Simulation summary

CdZnS2 [P-4m2] | Stillinger-Weber (force field) | total-energy difference E − E_P63mc -6.84 meV/atom